{"formula": "bare monoclinic ZrO2(001)", "case": "etch step CF4(g) → CF3 (on 1 O and 1 Zr) + F (on 2 Zr) (CF4 breaking its C-F bond), 1.07 nm² cell", "xc": "r2SCAN+rVV10", "remark": "the surface is metastable, as it has a lower form; charges from the smooth valence density", "Σq_Bader (gas-derived atoms, TS) [e]": -0.18, "q_Bader summed over the atoms from the gas (adsorbed product state) [e]": -0.25}
{"formula": "amorphous SiO2 with a surface OH density of 4.1 nm⁻²", "case": "etch step (*O)3SiF + HBr(g) → (*O)2SiBrF + *OH (HBr breaking the Si-O back bond), site: Si, initial bonds: F 1.58 Å, O 1.60 Å, O 1.61 Å, O 1.63 Å, bond broken: 1.63 Å, cell area: 1.45 nm²", "xc": "r2SCAN+rVV10", "remark": "one patch of a glass that a learned potential made; one site of one small amorphous model; the reference surface relaxed to a lower form; the surface is metastable, as it has a lower form; charges from the smooth valence density", "Σq_Bader (gas-derived atoms, TS) [e]": 0.04, "q_Bader summed over the atoms from the gas (adsorbed product state) [e]": 0.01}
{"formula": "bare MgO(100)", "case": "etch step CCl4(g) → CCl3 (on 2 Mg) + Cl (on 2 Mg), where the CCl3 is held only through its Cl, with no bond from its C to the surface (CCl4 breaking its C-Cl bond), 1.41 nm² cell", "xc": "r2SCAN+rVV10", "remark": "the saddle may be that of another motion; charges from the smooth valence density", "Σq_Bader (gas-derived atoms, TS) [e]": -0.53}
{"formula": "β-Si3N4(0001) with surface group densities of 6.0 nm⁻² for NH2 and 6.0 nm⁻² for NH", "case": "etch step (*N)2Si(OH)2 + HF(g) → (*N)SiF(OH)2 + *NH (HF breaking the Si-N back bond; once the site has reacted with 1 H2O; the site also has a dative bond to *NH2), in-plane cell area of 1.50 nm²", "xc": "r2SCAN+rVV10", "remark": "charges from the smooth valence density", "Σq_Bader (gas-derived atoms, TS) [e]": -0.19}
{"formula": "MoS2 monolayer in which one upper S atom in 16 is vacant", "case": "etch step CH3F(g) → CH3 (near the surface, with no covalent bond to it) + F (on 2 Mo) (CH3F breaking its C-F bond), in-plane cell area of 1.40 nm²", "xc": "r2SCAN+rVV10", "remark": "charges from the smooth valence density", "Σq_Bader (gas-derived atoms, TS) [e]": -0.32, "q_Bader summed over the atoms from the gas (adsorbed product state) [e]": -0.69}
{"formula": "clean AlN(10-10)", "case": "reaction B(C2H5)3(g) → B(C2H5)2* + C2H5* (dissociative adsorption; B(C2H5)2 goes to the N atom and C2H5 to the Al atom) at two top atoms that face each other across a trough (bare Al and bare N), 1.23 nm² cell", "xc": "r2SCAN+rVV10", "remark": "charges from the smooth valence density", "q_Bader of the atoms that came from the gas, at the transition state [e]": -0.18, "total atomic charge from Bader analysis of the atoms that came from the gas, products adsorbed [e]": -0.17}